Simulation summary

At the PBEsol level, monoclinic Mo2Ti2Si3Ge (No. 6) ((001)-plane biaxial strain: +0.5%) shows a lattice parameter a of 5.134 angstrom, a lattice parameter b of 2.966 angstrom, a c of 7.824 angstrom, a volumetric mass density of 6.196 g/cm3, an average distance from each atom to its closest neighbor of 2.561 angstrom and a shortest Ge–X distance (X in the first shell) of 2.593 angstrom.